1. reaction ICl<sub>3</sub>(g) + e⁻ → ICl<sub>2</sub>⁺(g) + Cl⁻(g) + e⁻: r2SCAN-D4//ωB97X-D3(BJ) (remark: not checked against measurements) thermochemical reaction threshold ΔE(0 K) 7.21 eV
2. gas-phase dissociative electron attachment e⁻ + CoMe(CO)3 → Co(CO)3⁻ + CH3: B2GP-PLYP-D3(BJ)//ωB97X-D3(BJ) (remark: not checked against measurements; the double hybrid and the other functionals disagree; a ground state's spin is unsure) thermochemical reaction threshold ΔE(0 K) -2.09 eV
3. gas-phase dissociative electron attachment e⁻ + Sn(tBu) → Sn⁻ + tBu: r2SCAN-D4//ωB97X-D3(BJ) (remark: not checked against measurements) thermochemical reaction threshold ΔE(0 K) 0.21 eV
4. the gas-phase dissociative ionization e⁻ + GeMe(NH2)2 → Ge(NH2)2⁺ + CH3 + 2 e⁻: CCSD(T)//ωB97X-D3(BJ) (remark: not checked against measurements) thermochemical reaction threshold ΔE(0 K) 9.74 eV
5. gas-phase dissociative electron attachment e⁻ + GaMe2(tBu) → GaMe2 + tBu⁻: ωB97M-V//ωB97X-D3(BJ) (remark: not checked against measurements) thermochemical reaction threshold ΔE(0 K) 2.86 eV
6. the gas-phase dissociative ionization e⁻ + MoOCl2 → MoCl2 + O⁺ + 2 e⁻: r2SCAN-D4//ωB97X-D3(BJ) (remark: not checked against measurements) thermochemical reaction threshold ΔE(0 K) 20.46 eV
7. gas-phase dissociative electron attachment e⁻ + i-C3F7 → C3F6 + F⁻, parent molecule: heptafluoroisopropyl radical: B2GP-PLYP-D3(BJ)//ωB97X-D3(BJ) (remark: not checked against measurements) thermochemical reaction threshold ΔE(0 K) -0.57 eV
8. the gas-phase dissociative ionization e⁻ + RhHCl → RhH + Cl⁺ + 2 e⁻: PBE0-D3(BJ)//ωB97X-D3(BJ) (remark: not checked against measurements) thermochemical reaction threshold ΔE(0 K) 16.14 eV
9. gas-phase dissociative ionization e⁻ + Si(OH)3(OEt) → Si(OH)3⁺ + OEt + 2 e⁻: B2GP-PLYP-D3(BJ)//ωB97X-D3(BJ) (remark: not checked against measurements; a structure keeps a stray imaginary mode) thermochemical reaction threshold ΔE(0 K) 11.97 eV
10. gas-phase dissociative ionization e⁻ + 4-MeC6H4NH2 → C6H6N⁺ (SMILES Nc1cc[c]cc1) + CH3 + 2 e⁻, parent molecule: 4-methylaniline: r2SCAN-D4//ωB97X-D3(BJ) thermochemical reaction threshold ΔE(0 K) 11.53 eV
11. gas-phase dissociative ionization e⁻ + In(iPr)3 → In(iPr)2⁺ + iPr + 2 e⁻: ωB97M-V//ωB97X-D3(BJ) (remark: not checked against measurements) thermochemical reaction threshold ΔE(0 K) 7.81 eV
12. gas-phase dissociative ionization e⁻ + c-C4H3F5 → C4H3F4⁺ (SMILES F[C]1CC(F)C1(F)F) + F + 2 e⁻, parent molecule: 1,1,2,2,3-pentafluorocyclobutane: ωB97M-V//ωB97X-D3(BJ) thermochemical reaction threshold ΔE(0 K) 13.58 eV
13. gas-phase ion-pair formation e⁻ + Ir(iPr-amd)(CO)2 → Ir(CO)2⁻ + iPr-amd⁺ (rearranged) + e⁻, iPr-amd: N,N'-diisopropylacetamidinato: ωB97M-V//ωB97X-D3(BJ) (remark: not checked against measurements) thermochemical reaction threshold ΔE(0 K) 8.24 eV
14. formation of the OCH<sub>3</sub>⁺/O⁻ ion pair (cation rearranged) in electron collisions with free CH<sub>3</sub>OO molecules, parent molecule: methylperoxyl radical: r2SCAN-D4//ωB97X-D3(BJ) (remark: not checked against measurements) thermochemical reaction threshold ΔE(0 K) 8.62 eV
15. gas-phase ion-pair formation e⁻ + HNEtMe → CH3NHCHCH3⁺ + H⁻ + e⁻, parent molecule: ethylmethylamine: ωB97M-V//ωB97X-D3(BJ) (remark: not checked against measurements) thermochemical reaction threshold ΔE(0 K) 8.34 eV
16. gas-phase DI channel e⁻ + IrO<sub>2</sub> → 2e⁻ + IrO⁺ + O: CCSD(T)//ωB97X-D3(BJ) (remark: not checked against measurements; a large triples correction; includes a large, rough spin-orbit shift) thermochemical reaction threshold ΔE(0 K) 15.00 eV
17. the gas-phase dissociative electron attachment e⁻ + MoMe(CO)2 → Mo(CO)2 + CH3⁻: PBE0-D3(BJ)//ωB97X-D3(BJ) (remark: not checked against measurements; a ground state's spin is unsure) thermochemical reaction threshold ΔE(0 K) 2.60 eV
18. gas-phase ion-pair formation e⁻ + HfCp2(OH) → HfCp(OH)⁺ + Cp⁻ + e⁻: B2GP-PLYP-D3(BJ)//ωB97X-D3(BJ) (remark: not checked against measurements) thermochemical reaction threshold ΔE(0 K) 8.70 eV
19. the gas-phase dissociative ionization e⁻ + GaCl3(NCMe) → GaCl3 + MeCN⁺ + 2 e⁻, NCMe: acetonitrile: B2GP-PLYP-D3(BJ)//ωB97X-D3(BJ) (remark: not checked against measurements) thermochemical reaction threshold ΔE(0 K) 13.03 eV
20. gas-phase electron-impact dissociative ionization Mo(OH) + e⁻ → OH⁺ + Mo + 2e⁻: r2SCAN-D4//ωB97X-D3(BJ) (remark: not checked against measurements) thermochemical reaction threshold ΔE(0 K) 16.53 eV
21. gas-phase dissociative ionization e⁻ + ZnH(NMe2) → ZnH⁺ + NMe2 + 2 e⁻: ωB97M-V//ωB97X-D3(BJ) (remark: not checked against measurements) thermochemical reaction threshold ΔE(0 K) 10.77 eV
22. gas-phase dissociative electron attachment e⁻ + Hguan → (CH3)2NC(NH)NCH(CH3)2⁻ + iPr, parent molecule: N,N'-diisopropyl-N'',N''-dimethylguanidine: r2SCAN-D4//ωB97X-D3(BJ) (remark: not checked against measurements) thermochemical reaction threshold ΔE(0 K) 0.96 eV
23. the gas-phase dissociative electron attachment e⁻ + AsH2(NHMe) → AsH2⁻ + NHMe: CCSD(T)//ωB97X-D3(BJ) (remark: not checked against measurements) thermochemical reaction threshold ΔE(0 K) 1.29 eV
24. gas-phase dissociative electron attachment e⁻ + Ta(NMe2)4 → Ta(NMe2)3⁻ + NMe2: PBE0-D3(BJ)//ωB97X-D3(BJ) (remark: not checked against measurements) thermochemical reaction threshold ΔE(0 K) 3.65 eV
25. the gas-phase dissociative electron attachment e⁻ + TiFCl3 → TiCl3 + F⁻: r2SCAN-D4//ωB97X-D3(BJ) (remark: not checked against measurements) thermochemical reaction threshold ΔE(0 K) 2.48 eV
26. gas-phase dissociative ionization e⁻ + nPrSH → CH2CH2SH⁺ (rearranged) + CH3 + 2 e⁻, parent molecule: 1-propanethiol: PBE0-D3(BJ)//ωB97X-D3(BJ) (remark: not checked against measurements) thermochemical reaction threshold ΔE(0 K) 10.34 eV
27. gas-phase dissociative ionization e⁻ + SnH(NMe2) → Sn(NMe2) + H⁺ + 2 e⁻: B2GP-PLYP-D3(BJ)//ωB97X-D3(BJ) (remark: not checked against measurements) thermochemical reaction threshold ΔE(0 K) 16.20 eV
28. the gas-phase ion-pair formation e⁻ + OsBr3 → OsBr2⁺ + Br⁻ + e⁻: B2GP-PLYP-D3(BJ)//ωB97X-D3(BJ) (remark: not checked against measurements) thermochemical reaction threshold ΔE(0 K) 8.46 eV
29. gas-phase dissociative electron attachment e⁻ + BMe2F → BMeF⁻ + CH3: r2SCAN-D4//ωB97X-D3(BJ) (remark: not checked against measurements) thermochemical reaction threshold ΔE(0 K) 4.05 eV
30. dissociative (e,2e) ionization of gas-phase HOCH<sub>2</sub>CH<sub>2</sub>OH to OH⁺ and neutral CH<sub>2</sub>CH<sub>2</sub>OH, parent molecule: ethylene glycol: r2SCAN-D4//ωB97X-D3(BJ) thermochemical reaction threshold ΔE(0 K) 16.75 eV
31. gas-phase reaction e + C<sub>2</sub>H<sub>3</sub> → C<sub>2</sub>H<sub>2</sub> + H⁺ + 2e, parent molecule: vinyl radical: ωB97M-V//ωB97X-D3(BJ) (remark: not checked against measurements) thermochemical reaction threshold ΔE(0 K) 14.98 eV
32. H<sub>2</sub>O⁺ + Al⁻ ion-pair channel in gas-phase electron–Al(OH<sub>2</sub>) collisions: PBE0-D3(BJ)//ωB97X-D3(BJ) (remark: not checked against measurements; a structure keeps a stray imaginary mode; the neutral has a lower form) thermochemical reaction threshold ΔE(0 K) 12.27 eV